L12 LaSn3 (space group Pm-3m), r2SCAN structure by LAK -> product ρλ of resistivity and mean free path (constant mean free path) 9.40 ×10⁻¹⁶ Ω m²